Simulation summary

Crystal & Space group & Case & Method & Remark & Result \\
\hline
Ba5Hf4S13 & No. 139 & hole carriers & r2SCAN + spin-orbit coupling & The undoped crystal's own electrons and holes change the coefficient by 10 μV/K or more up to 10¹⁹ per cm³ at 900 K, and the second set's often at heavier doping and lower temperature too. Those values hang on the gap, and on giving electrons and holes the same relaxation time. r2SCAN usually makes a gap too narrow. HSE06 gives these bands a gap of 1.37 eV & 900 K Seebeck coefficient when doped to 1e+18 carriers per cubic centimeter 3 μV/K \\
H2KO3PS & No. 8 & - & r2SCAN meta-GGA & - & rms vibrational amplitude of P in the a direction at 298 K 0.108 Å; r.m.s. amplitude of vibration of phosphorus parallel to the b axis at 298 K 0.106 Å; √⟨u_c²⟩ of P at 298 K 0.107 Å; rms vibrational amplitude of O in the a direction at 298 K 0.139 Å; r.m.s. amplitude of vibration of oxygen parallel to the b axis at 298 K 0.129 Å; √⟨u_c²⟩ of O at 298 K 0.131 Å \\
In2O6W & No. 136 & - & r2SCAN + spin-orbit coupling & - & intrinsic Seebeck coefficient at 900 K with DOS scattering -1093 μV/K \\
AuInPtRh & No. 47 & - & r2SCAN meta-GGA & - & EFG asymmetry parameter η at the Rh site 0.16; Vzz(Pt) -10.6 ×10²¹ V/m²; EFG asymmetry parameter η at the Pt site 0.36; Vzz(Au) -10.0 ×10²¹ V/m²; EFG asymmetry parameter η at the Au site 0.06 \\
BaSrCa2Cu & P4/mmm & - & r2SCAN meta-GGA & - & Vzz(Cu) 0.97 ×10²¹ V/m²; EFG asymmetry parameter η at the Cu site 0.00; absolute value of the nuclear quadrupole coupling constant of copper 5.16 MHz; highest Cu NQR frequency 2.58 MHz \\
InIrRhZr & No. 119 & 193Ir nuclear gamma resonance (NGR) spectrum & r2SCAN meta-GGA & - & quadrupole splitting ΔEQ of Ir 0.72 mm/s; Vzz(Ir) 4.68 ×10²¹ V/m²; EFG asymmetry parameter η at the Ir site 0.00 \\
Zr3MnIr2 & P4/mmm & - & r2SCAN meta-GGA & - & absolute value of the nuclear quadrupole coupling constant of iridium 208 MHz; highest Ir NQR frequency 104 MHz \\
Au6CaZn2 & No. 191 & - & r2SCAN meta-GGA & - & Vzz(Au) -22.8 ×10²¹ V/m²; EFG asymmetry parameter η at the Au site 0.25 \\
baddeleyite-type tantalum oxynitride & - & - & r2SCAN meta-GGA & - & polaron mass for electrons 1.2 m₀; polaron mass for holes 2.4 m₀ \\
Co3Si2Ti2 & No. 160 & - & r2SCAN + spin-orbit coupling & - & anisotropy constant K 0.068 MJ/m³; magnetocrystalline anisotropy (MCA) 0.037 meV per magnetic atom \\
AsNaS2 & No. 14 & - & HSE06 + spin-orbit coupling & - & Seebeck coefficient S of the undoped material at 900 K -821 μV/K \\
Ba3SiO5 (tribarium silicate) & No. 140 & native Ba interstitial (Ba(i)) & r2SCAN with HSE06 band edges & further charges may be stable & (2+/0) charge transition level above the VBM 4.06 eV; (2+/0) charge transition level below the CBM 0.95 eV \\